Computed values

- Cs2 F6 Li1 Sc1 [No. 225]: DFT-HSE06 computed band gap 9.1 eV